{"formula": "tetragonal VCu2", "sg": "I4/mmm, tetragonal", "case": "(101) face, slab thickness = 9.8 Å", "xc": "MS-PBEl", "density of states within about 0.2 eV of the Fermi level [states/eV per atom]": 0.904}
{"formula": "rhombohedral LaRu2NiGa4", "sg": "R-3m, rhombohedral", "case": "(10-10) face, slab thickness = 3.6 Å", "xc": "HSE06 hybrid DFT", "density of states within about 0.2 eV of the Fermi level [states/eV per atom]": 0.285}
{"formula": "cubic Te (tellurium)", "sg": "Pm-3m, cubic", "xc": "mBEEF", "density of states within about 0.2 eV of the Fermi level [states/eV per atom]": 0.559, "mean Fermi velocity [10⁵ m/s]": 15.68}
{"formula": "UOSe", "sg": "P4/nmm", "case": "(100) surface, 5.7 Å film", "xc": "PBEsol+SOC", "remark": "doubtful", "density of states within about 0.2 eV of the Fermi level [states/eV per atom]": 1.603}
{"formula": "hexagonal La3RhNi2Sn3", "sg": "P-62m, hexagonal", "case": "(10-10) face, slab thickness = 12.8 Å", "xc": "HSE06 hybrid DFT", "density of states within about 0.2 eV of the Fermi level [states/eV per atom]": 0.356}
{"formula": "tetragonal Ta3Ni2", "sg": "I4/mmm, tetragonal", "case": "(110) face, slab thickness = 6.7 Å", "xc": "HSEsol", "density of states within about 0.2 eV of the Fermi level [states/eV per atom]": 0.950}
{"formula": "V4CrIr5", "sg": "P4/mmm", "case": "(101) surface, 10.7 Å film", "xc": "DFT (PBEsol)", "density of states within about 0.2 eV of the Fermi level [states/eV per atom]": 0.999}
{"formula": "rhombohedral GeSi6C", "sg": "R3m, rhombohedral", "case": "(11-20) face, slab thickness = 9.2 Å", "xc": "BLYP", "density of states within about 0.2 eV of the Fermi level [states/eV per atom]": 0.258}
{"formula": "Y3PdAl3Si2", "case": "film, in (10-10) orientation,, ~12 Å thick, indexed on the ordered crystal's axes, outermost Y replaced by La", "xc": "vdW-DF3-opt2", "density of states within about 0.2 eV of the Fermi level [states/eV per atom]": 0.326}
{"formula": "Co4Ga3Al", "sg": "P4/mmm", "case": "(110) surface, 6.0 Å film", "xc": "r2SCAN meta-GGA", "density of states within about 0.2 eV of the Fermi level [states/eV per atom]": 0.791}
{"formula": "monoclinic Hf3TaS2Se6", "sg": "P2/m, monoclinic", "case": "two-dimensional crystal, 1L", "xc": "rVV10", "remark": "doubtful", "density of states within about 0.2 eV of the Fermi level [states/eV per atom]": 0.400}
{"formula": "HfTi5In6", "sg": "Immm", "case": "(001) surface, 19.0 Å film", "xc": "DFT (PBEsol)", "density of states within about 0.2 eV of the Fermi level [states/eV per atom]": 0.948}
{"formula": "HfAg", "case": "film, in (001) orientation,, ~13 Å thick, outermost Hf replaced by Zr", "xc": "PBEsol+SOC", "density of states within about 0.2 eV of the Fermi level [states/eV per atom]": 0.999}
{"formula": "tetragonal BaCoNiP2", "sg": "I-4m2, tetragonal", "case": "(100) face, slab thickness = 5.7 Å", "xc": "HSE06 hybrid DFT", "density of states within about 0.2 eV of the Fermi level [states/eV per atom]": 0.205}
{"formula": "tetragonal TiNb2", "sg": "I4/mmm, tetragonal", "case": "(001) face, slab thickness = 9.6 Å", "xc": "HSE06 hybrid DFT", "density of states within about 0.2 eV of the Fermi level [states/eV per atom]": 0.823}
{"formula": "tetragonal PdFeOTe", "sg": "P4/nmm, tetragonal", "case": "(101) face, slab thickness = 7.0 Å", "xc": "DFT (PBEsol)", "density of states within about 0.2 eV of the Fermi level [states/eV per atom]": 0.808, "spin polarisation near the Fermi level [%]": -44.97, "largest spin moment on one atom [μB]": 3.148}
{"formula": "Ru2GeSi", "sg": "Fm-3m", "case": "(110) surface, 6.3 Å film", "xc": "TM", "density of states within about 0.2 eV of the Fermi level [states/eV per atom]": 0.568}
{"formula": "triclinic FeCo4Ni7", "sg": "P-1, triclinic", "case": "(001) face, slab thickness = 12.0 Å", "xc": "HSE03", "density of states within about 0.2 eV of the Fermi level [states/eV per atom]": 0.226, "spin polarisation near the Fermi level [%]": -10.98, "largest spin moment on one atom [μB]": 3.355}
{"formula": "MgAuZn2", "sg": "I4/mmm", "case": "(100) surface, 10.1 Å film", "xc": "mBEEF", "density of states within about 0.2 eV of the Fermi level [states/eV per atom]": 0.322}
{"formula": "RuZn3", "case": "film, in (100) orientation,, ~7 Å thick, outermost Zn replaced by Li", "xc": "HSE06 hybrid DFT", "density of states within about 0.2 eV of the Fermi level [states/eV per atom]": 0.274, "spin polarisation near the Fermi level [%]": 34.04, "largest spin moment on one atom [μB]": 1.048}
{"formula": "tetragonal Zr8Au", "sg": "I4/mmm, tetragonal", "case": "(100) face, slab thickness = 4.8 Å", "xc": "r²SCAN+SOC", "density of states within about 0.2 eV of the Fermi level [states/eV per atom]": 1.615}
{"formula": "MgZr2Sn", "sg": "I4/mmm", "case": "(100) surface, 8.6 Å film", "xc": "DFT-LDA", "density of states within about 0.2 eV of the Fermi level [states/eV per atom]": 0.941}
{"formula": "hexagonal SrPt3Si2", "sg": "P63/mmc, hexagonal", "case": "(10-10) face, slab thickness = 7.2 Å", "xc": "r2SCAN meta-GGA", "density of states within about 0.2 eV of the Fermi level [states/eV per atom]": 0.424}
{"formula": "In5PAs4", "sg": "I4/mmm", "xc": "optPBE-vdW", "density of states within about 0.2 eV of the Fermi level [states/eV per atom]": 0.553}
{"formula": "tetragonal LaAg2Zn2", "sg": "I4/mmm, tetragonal", "case": "(100) face, slab thickness = 4.3 Å", "xc": "DFT (PBEsol)", "density of states within about 0.2 eV of the Fermi level [states/eV per atom]": 0.874}
{"formula": "PdAgSn2", "case": "film, in (11-20) orientation,, ~10 Å thick, outermost Sn replaced by Bi", "xc": "HSEsol", "density of states within about 0.2 eV of the Fermi level [states/eV per atom]": 0.324}
{"formula": "Mn3Si", "sg": "Pmmn", "xc": "DFT (PBEsol)", "remark": "doubtful", "density of states within about 0.2 eV of the Fermi level [states/eV per atom]": 0.937, "spin polarisation near the Fermi level [%]": -3.18, "shear modulus (Hill average) [GPa]": 65.87, "Young's modulus (Hill average) [GPa]": 176.0, "largest spin moment on one atom [μB]": 1.817, "Poisson's ratio (Hill average)": 0.336, "experiment": "Mn3Si (Heusler type, Fm-3m): ordered moment 0.2 μB (for Mn, Mn II site, approximate)"}
{"formula": "tetragonal La4PdNi", "sg": "P4/mcc, tetragonal", "case": "(101) face, slab thickness = 4.7 Å", "xc": "DFT (PBEsol)", "density of states within about 0.2 eV of the Fermi level [states/eV per atom]": 1.419}
{"formula": "trigonal Mn2Co3Ge", "sg": "P-3m1, trigonal", "case": "(10-10) face, slab thickness = 6.9 Å", "xc": "HSE06 hybrid DFT", "density of states within about 0.2 eV of the Fermi level [states/eV per atom]": 0.275, "spin polarisation near the Fermi level [%]": -1.51, "largest spin moment on one atom [μB]": 4.110}
{"formula": "L12 Cu3Zn", "case": "(111) face, slab thickness = 6.3 Å", "xc": "AM05", "remark": "doubtful: the k-mesh, or the interpolation on it, may be too coarse", "density of states within about 0.2 eV of the Fermi level [states/eV per atom]": 0.376}
{"formula": "tetragonal Ti2Nb3N5", "sg": "I4/mmm, tetragonal", "case": "(110) face, slab thickness = 8.6 Å", "xc": "DFT-LDA", "density of states within about 0.2 eV of the Fermi level [states/eV per atom]": 0.427}
{"formula": "trigonal WCo4Al", "sg": "P-3m1, trigonal", "case": "(10-10) face, slab thickness = 12.0 Å", "xc": "HISS", "density of states within about 0.2 eV of the Fermi level [states/eV per atom]": 0.233, "spin polarisation near the Fermi level [%]": 14.52, "largest spin moment on one atom [μB]": 2.072}